| Compound | Space group | Functional | Result |
|---|---|---|---|
| Na2ZnSnO4 | P2/m | r²SCAN | O 2p orbital occupancy per atom 5.2; O 2p-band center vs. VBM (occupied states) -2.54 eV |
| ordered W0.75Mo0.25Te1.5Se0.5 | P-6m2, no. 187 | r2SCAN+rVV10 | W 5d orbital occupancy per atom 5.1; W 5d-band center vs. VBM (occupied states) -2.75 eV; Mo 4d orbital occupancy per atom 5.5; Mo 4d-band center vs. VBM (occupied states) -2.37 eV; Te 5s orbital occupancy per atom 1.8; Te 5s-band center vs. VBM (occupied states) -11.40 eV |
| Ca2La3Pt2 | C2/m, no. 12 | r²SCAN | La 5d orbital occupancy per atom 2.3; barycentre of the filled part of the La 5d band referenced to the Fermi energy -1.83 eV; La 4f orbital occupancy per atom 0.1; barycentre of the filled part of the La 4f band referenced to the Fermi energy -2.35 eV; Pt 5d orbital occupancy per atom 9.0; barycentre of the filled part of the Pt 5d band referenced to the Fermi energy -3.56 eV |
| La2PtS | R-3m, no. 166 | r2SCAN+rVV10 | S 3p orbital occupancy per atom 4.6; barycentre of the filled part of the S 3p band referenced to the Fermi energy -4.16 eV |
| Bi2Cu5B4O14 | P-1 | r2SCAN+U | B 2p orbital occupancy per atom 1.1; B 2p-band center vs. VBM (occupied states) -5.23 eV; O 2p orbital occupancy per atom 5.0; O 2p-band center vs. VBM (occupied states) -3.43 eV |
| Co2Mn3Sn(PO4)6 | P1 | r2SCAN+U | Co 3d orbital occupancy per atom 7.1; Co 3d-band center vs. VBM (occupied states) -3.50 eV; Mn 3d orbital occupancy per atom 4.8; Mn 3d-band center vs. VBM (occupied states) -4.41 eV; Sn 5s orbital occupancy per atom 0.6; Sn 5s-band center vs. VBM (occupied states) -9.59 eV |
| ordered ThTa0.5Nb0.5N3 | P21/c, no. 14 | r²SCAN | Th 6d orbital occupancy per atom 1.5; Th 6d-band center vs. VBM (occupied states) -3.24 eV; Th 5f orbital occupancy per atom 0.6; Th 5f-band center vs. VBM (occupied states) -1.93 eV; Ta 5d orbital occupancy per atom 2.5; Ta 5d-band center vs. VBM (occupied states) -3.74 eV |
| Ac4LaN5 | I4, no. 79 | r²SCAN | La 5d orbital occupancy per atom 1.5; La 5d-band center vs. VBM (occupied states) -1.98 eV; La 4f orbital occupancy per atom 0.2; La 4f-band center vs. VBM (occupied states) -1.52 eV; Ac 6d orbital occupancy per atom 1.4; Ac 6d-band center vs. VBM (occupied states) -2.00 eV |
| C17H14BrNO4 | P-1 | r2SCAN+rVV10 | C 2p orbital occupancy per atom 2.7; C 2p-band center vs. VBM (occupied states) -5.34 eV; H 1s orbital occupancy per atom 0.6; H 1s-band center vs. VBM (occupied states) -6.17 eV; O 2p orbital occupancy per atom 4.4; O 2p-band center vs. VBM (occupied states) -4.68 eV |
| CsFHI | Cm, no. 8 | r2SCAN+rVV10 | F 2p orbital occupancy per atom 5.6; F 2p-band center vs. VBM (occupied states) -5.15 eV |
| LaP2Pt2 | I4/mmm, no. 139 | r²SCAN | La 5d orbital occupancy per atom 2.2; barycentre of the filled part of the La 5d band referenced to the Fermi energy -3.80 eV; La 4f orbital occupancy per atom 0.2; barycentre of the filled part of the La 4f band referenced to the Fermi energy -2.51 eV; Pt 5d orbital occupancy per atom 8.8; barycentre of the filled part of the Pt 5d band referenced to the Fermi energy -4.45 eV |
| Ga8Ni3Pt2 | Cmmm, no. 65 | r²SCAN | Ga 4p orbital occupancy per atom 2.1; barycentre of the filled part of the Ga 4p band referenced to the Fermi energy -4.30 eV |